(001) TiLu₂O₅ surface (No. 63), 10.3 Å slab by vdW-DF (remark: doubtful: it includes the strain energy of another functional's geometry) → surface energy per unit area 1.38 J/m^2
AgBiSF2 (Cmcm), (110) surface, 11.0 Å film by DFT-r2SCAN → ionization potential 6.12 eV
Pt₂SSe₂Te (No. 6), neutral selenium vacancy (site 1 of 4), 24 atoms/cell by HSE06+D3(BJ) → density of states within about 0.4 eV of the Fermi energy 0.224 states/eV per atom
(110) AgCa₂N surface (No. 63), 10.4 Å slab by DFT-r2SCAN (remark: doubtful: the gap is so narrow that the bands may be crossed or inverted) → calculated lowest direct band-gap energy E_dir 0.159 eV
Au₂Pt₇Sr₃ (No. 12) by r²SCAN+SOC → density of states within about 0.4 eV of the Fermi energy 0.503 states/eV per atom
VCa₆S₇O (No. 107) by DFT-PBEsol → ΔHf -2.00 eV/atom
(10-10) Mn₂TiO₆ surface (No. 162), 12.4 Å slab by DFT-r2SCAN (remark: not the ground state) → ionization potential 5.87 eV
Sn₂CuNi (No. 164), indium on the tin site, on 1 of 18 sublattice sites by BEEF-vdW → density of states within about 0.4 eV of the Fermi energy 0.405 states/eV per atom
Pt3Ni5 (R3m) by DFT-PBEsol → a 2.639 Å, cell parameter along the c axis 49.75 Å, crystal density 14.59 g cm⁻³, mean nearest-neighbour distance 2.515 Å, shortest nearest-neighbor distance 2.428 Å
(010) HgTl₂Se₂ surface (No. 55), 22.8 Å slab by DFT-PBEsol → surface energy per unit area 0.28 J/m^2
(110) strontium pyrotantalate surface (No. 12), 16.7 Å slab by DFT-r2SCAN → ionization potential 6.31 eV
SnNi₃ (No. 194), lithium on the tin site, on 1 of 6 sublattice sites by DFT-PBEsol → density of states within about 0.4 eV of the Fermi energy 1.099 states/eV per atom
PtBa₂As₂ (No. 12) by DFT-r2SCAN → shortest nearest-neighbor distance 2.477 Å
Al₅Fe (No. 140), indium on the aluminum site (2-fold site), on 1 of 40 sublattice sites by DFT-r2SCAN → density of states within about 0.4 eV of the Fermi energy 0.567 states/eV per atom
hafnium disilicide (No. 15), niobium on the hafnium site, on 1 of 10 sublattice sites by optPBE-vdW → density of states within about 0.4 eV of the Fermi energy 0.300 states/eV per atom
Pt2Ni3CuAl6 (Amm2), Fe substituting for Pt (next to 8 Al, 1 Cu, 1 Ni and 4 Pt), 1 in 4 by DFT-HSE06 → density of states within about 0.4 eV of the Fermi energy 0.242 states/eV per atom, spin polarization near EF -2.82 %, total spin moment ms of the cell 1.448 μB, largest local magnetic moment (spin contribution) 2.008 μB